Ca<sub>2</sub>Ti<sub>2</sub>O<sub>5</sub>Cl<sub>2</sub> [No. 139]
functional: r2SCAN+rVV10
density ρ: 3.24 g/cm^3
decomposition energy (negative if stable): 14 meV per atom
cohesive energy of the solid: 6.09 eV atom⁻¹

BaCu<sub>2</sub>O<sub>2</sub> [No. 141]
functional: hybrid DFT (HSE06)
theoretical minimum direct energy gap: 2.61 eV
theoretical band gap with SOC: 2.57 eV
density ρ: 5.92 g/cm^3
decomposition energy (negative if stable): -51 meV per atom

Ba<sub>8</sub>Ca<sub>7</sub>CdMo<sub>8</sub>F<sub>56</sub> (010) [No. 1]
functional: r2SCAN+U
surface energy γ: 0.56 J m-2

Sr<sub>2</sub>AgAl<sub>7</sub> [No. 99]
functional: DFT (r2SCAN)
E<sub>f</sub>: -0.29 eV atom⁻¹

CaPdCd [No. 62]
functional: DFT (r2SCAN)
E<sub>f</sub>: -0.63 eV atom⁻¹

Cd<sub>3</sub>BeTe<sub>4</sub> [No. 215], C interstitial
functional: the study of a defect in DD-RSH-CAM (with r2SCAN+rVV10's lattice and size correction)
donor ionisation energy E<sub>C</sub> − E<sub>D</sub> calculated with DD-RSH-CAM: 0.85 eV
defect acceptor level above the VBM (DD-RSH-CAM): 1.55 eV
distance of the deepest charge transition level from the closer band edge, calculated with DD-RSH-CAM: 0.85 eV

Be<sub>2</sub>SnGeP<sub>4</sub> (110) [No. 82]
functional: r2SCAN+rVV10
remark: about 0.6 eV less on a face of like energy
electron affinity (semilocal DFT): 4.34 eV
semi-local DFT ionization potential (IP): 5.46 eV

PrCuGe<sub>2</sub> [No. 63]
functional: r2SCAN+rVV10
remark: 4f moments left out
magnetic moment per atom: 0.00 μB per atom

La<sub>6</sub>SbI<sub>8</sub> [No. 148]
functional: r2SCAN+rVV10
density ρ: 5.63 g/cm^3
decomposition energy (negative if stable): 38 meV per atom
cohesive energy of the solid: 4.14 eV atom⁻¹
N(E<sub>F</sub>): 0.52 per eV per atom

V2SiO5 [Fddd], start: r²SCAN
functional: G₀W₀@r2SCAN
E<sub>g</sub> (G0W0/r2SCAN): 2.06 eV
smallest same-spin direct gap from G0W0 on top of r²SCAN: 2.15 eV
energy separation between spin-up and spin-down conduction band edges from one-shot GW on r2SCAN: 0.00 eV
quasiparticle spin splitting of the VB edge in r²SCAN-based G_0W_0: 0.00 eV

4H-SnS2 [P63mc], Fe on Sn's site
functional: the study of a defect (r2SCAN+rVV10, against HSE06's band edges)
E<sub>f</sub>(defect) at E<sub>F</sub> = (E<sub>V</sub> + E<sub>C</sub>)/2 for the most favorable chemical potentials: 1.21 eV

In2TeSe2 [Cc], (010) surface
functional: r2SCAN+rVV10
surface energy γ: 0.45 J m-2

Rh<sub>7</sub>Te<sub>10</sub> [No. 2]
functional: DFT (r2SCAN)
bulk modulus K: 79 GPa

CdTi(BO<sub>3</sub>)<sub>2</sub> [No. 148]
functional: DD-r2SCANH with spin-orbit coupling
theoretical electronic band gap: 5.39 eV

antiperovskite Mn3ZnN [Pm-3m], (100) surface
functional: DFT (r2SCAN)
E<sub>ad</sub> (intact NH<sub>3</sub>, r2SCAN): -0.90 eV

A15 Mo3Pt [Pm-3n]
functional: r2SCAN+rVV10
E<sub>f</sub>: -0.10 eV atom⁻¹

Si<sub>3</sub>As<sub>4</sub> [No. 215]
functional: the study of doping limits (r2SCAN, against HSE06's band edges)
E<sub>C</sub> − E<sub>F</sub> at the n-type doping limit: -0.80 eV
E<sub>F</sub> − E<sub>V</sub> at the p-type doping limit: -0.12 eV

SrTiGeO5 [P21/c], (100) surface
functional: r2SCAN+rVV10
electron affinity (semilocal DFT): 3.73 eV
semi-local DFT ionization potential (IP): 7.07 eV

Sc4BSe3 [Cmmm]
functional: r2SCAN+rVV10
G: 65 GPa
elastic modulus (E): 158 GPa

ordered Hf<sub>0.25</sub>Ti<sub>0.75</sub>O<sub>2</sub> (011) [No. 13]
functional: DFT (r2SCAN)
ionization potential (IP): 7.71 eV

Na<sub>2</sub>MnSiO<sub>4</sub> [No. 7]
functional: r2SCAN+U
volume: 13.1 Å^3/atom

Ta<sub>3</sub>Al [No. 223]
functional: r2SCAN+rVV10
magnetic moment per atom: 0.00 μB per atom

ordered Cd<sub>0.875</sub>Zn<sub>0.125</sub>Te [No. 216], Li interstitial
functional: a hydrogen-like model (on r2SCAN+rVV10's band mass)
remark: a hydrogen-like estimate
donor energy level below the bottom of the conduction band: 0.01 eV
distance of the deepest charge transition level from the closer band edge: 0.01 eV

inverse perovskite Ba<sub>3</sub>PbO
functional: r2SCAN+rVV10
E<sub>f</sub>: -1.65 eV atom⁻¹

NaSc3Se4 [R-3m]
functional: r2SCAN+rVV10
magnetic moment per atom: 0.00 μB per atom

LaAuO [No. 129]
functional: DFT (r2SCAN)
bulk modulus K: 79 GPa

Sc<sub>2</sub>RuAl<sub>3</sub> (11-20) [No. 194]
functional: DFT (r2SCAN)
work function Φ: 3.94 eV

HfCoGa<sub>5</sub> [No. 123]
functional: r2SCAN+rVV10
bulk modulus K: 126 GPa

Ca5CdO6 [C2/m], (131) surface
functional: DFT (r2SCAN)
ionization potential (IP): 4.35 eV

PtTe [No. 166]
functional: r2SCAN+rVV10
energy cost of exfoliation per unit area (ΔE<sub>exf</sub>): 41.3 meV/Å^2
exfoliation energy excluding the vdW contribution: 18.58 meV/Å^2

Sr<sub>16</sub>Ge<sub>7</sub>O<sub>28</sub>(CO<sub>4</sub>) [No. 1], compare: mixture
functional: DFT-PBEsol
V<sub>0</sub> (PBEsol): 14.38 Å^3/atom
PBEsol formation enthalpy ΔH<sub>f</sub> at 0 K: -2.557 eV atom⁻¹

RbCaBr<sub>3</sub> [No. 62]
functional: hybrid DFT (HSE06)
theoretical electronic band gap: 5.65 eV